Computed values

r²SCAN predicts that Fe2RhPd [P4/mmm] (remark: metallic, and in good metals electrons carry most of the heat) has a B/G ratio of 2.98, a longitudinal sound velocity of 5.32 km s⁻¹, a transverse acoustic velocity of 2.56 km s⁻¹, a vm of 2.88 km s⁻¹, a Debye temp. of 359 K and a κph,min of 1.0 W/(m K).

r²SCAN gives CrCo6Ga5 [Cmmm] (remark: metallic, and in good metals electrons carry most of the heat) a B/G ratio of 1.98, a longitudinal sound velocity of 5.84 km s⁻¹, a transverse acoustic velocity of 3.21 km s⁻¹, a vm of 3.58 km s⁻¹, a Debye temp. of 470 K and a κph,min of 1.3 W/(m K).

r2SCAN+rVV10 predicts that Bi4As3 [R-3m] (remark: metallic, and in good metals electrons carry most of the heat) has a B/G ratio of 3.31, a longitudinal sound velocity of 2.78 km s⁻¹, a transverse acoustic velocity of 1.29 km s⁻¹, a vm of 1.45 km s⁻¹, a Debye temp. of 143 K and a κph,min of 0.33 W/(m K).

r²SCAN gives Ba2CeCu2S5 [C2/m] a B/G ratio of 1.77, a longitudinal sound velocity of 4.39 km s⁻¹, a transverse acoustic velocity of 2.49 km s⁻¹, a vm of 2.77 km s⁻¹, a Debye temp. of 287 K and a κph,min of 0.63 W/(m K).

r²SCAN gives NbV2Sb [Ama2] (remark: metallic, and in good metals electrons carry most of the heat) a B/G ratio of 1.99, a longitudinal sound velocity of 5.83 km s⁻¹, a transverse acoustic velocity of 3.20 km s⁻¹, a vm of 3.57 km s⁻¹, a Debye temp. of 421 K and a κph,min of 1.1 W/(m K).

r2SCAN+rVV10 predicts that YAgMgTe3 [P21/m] has a B/G ratio of 2.33, a longitudinal sound velocity of 3.50 km s⁻¹, a transverse acoustic velocity of 1.83 km s⁻¹, a vm of 2.05 km s⁻¹, a Debye temp. of 203 K and a κph,min of 0.44 W/(m K).

r²SCAN gives Ba3InGaSn2 [Imm2] (remark: metallic, and in good metals electrons carry most of the heat) a B/G ratio of 1.55, a longitudinal sound velocity of 3.35 km s⁻¹, a transverse acoustic velocity of 1.97 km s⁻¹, a vm of 2.19 km s⁻¹, a Debye temp. of 196 K and a κph,min of 0.37 W/(m K).

r²SCAN predicts that Ni5Cu [P4/mmm] (remark: metallic, and in good metals electrons carry most of the heat) has a B/G ratio of 2.17, a longitudinal sound velocity of 6.03 km s⁻¹, a transverse acoustic velocity of 3.22 km s⁻¹, a vm of 3.60 km s⁻¹, a Debye temp. of 487 K and a κph,min of 1.4 W/(m K).

r²SCAN gives VPd2Cu [I4/mmm] (remark: metallic, and in good metals electrons carry most of the heat) a B/G ratio of 2.20, a longitudinal sound velocity of 5.31 km s⁻¹, a transverse acoustic velocity of 2.82 km s⁻¹, a vm of 3.16 km s⁻¹, a Debye temp. of 392 K and a κph,min of 1.1 W/(m K).

r2SCAN+U gives V3O5 [P-1] a B/G ratio of 2.28, a longitudinal sound velocity of 8.44 km s⁻¹, a transverse acoustic velocity of 4.44 km s⁻¹, a vm of 4.96 km s⁻¹, a Debye temp. of 679 K and a κph,min of 2.0 W/(m K).

r²SCAN gives La6CuIn2 [P-62m] (remark: metallic, and in good metals electrons carry most of the heat) a B/G ratio of 2.11, a longitudinal sound velocity of 3.00 km s⁻¹, a transverse acoustic velocity of 1.61 km s⁻¹, a vm of 1.80 km s⁻¹, a Debye temp. of 169 K and a κph,min of 0.34 W/(m K).

r²SCAN gives Y6BiAs2P3 [C2/m] (remark: metallic, and in good metals electrons carry most of the heat) a B/G ratio of 1.48, a longitudinal sound velocity of 5.27 km s⁻¹, a transverse acoustic velocity of 3.14 km s⁻¹, a vm of 3.48 km s⁻¹, a Debye temp. of 355 K and a κph,min of 0.76 W/(m K).

r²SCAN gives LaY6Al2 [C2/m] (remark: metallic, and in good metals electrons carry most of the heat) a B/G ratio of 1.61, a longitudinal sound velocity of 4.30 km s⁻¹, a transverse acoustic velocity of 2.51 km s⁻¹, a vm of 2.78 km s⁻¹, a Debye temp. of 266 K and a κph,min of 0.54 W/(m K).

r2SCAN+U predicts that Cs2V4O9 [P42/m] has a B/G ratio of 2.17, a longitudinal sound velocity of 4.12 km s⁻¹, a transverse acoustic velocity of 2.20 km s⁻¹, a vm of 2.46 km s⁻¹, a Debye temp. of 286 K and a κph,min of 0.72 W/(m K).

r²SCAN predicts that ordered Ba0.5Ca0.5AgIn [P-3m1] (remark: metallic, and in good metals electrons carry most of the heat) has a B/G ratio of 3.16, a longitudinal sound velocity of 3.06 km s⁻¹, a transverse acoustic velocity of 1.44 km s⁻¹, a vm of 1.62 km s⁻¹, a Debye temp. of 158 K and a κph,min of 0.35 W/(m K).

r²SCAN gives HfMnRhIr [F-43m] (remark: metallic, and in good metals electrons carry most of the heat) a B/G ratio of 2.73, a longitudinal sound velocity of 4.65 km s⁻¹, a transverse acoustic velocity of 2.31 km s⁻¹, a vm of 2.59 km s⁻¹, a Debye temp. of 307 K and a κph,min of 0.82 W/(m K).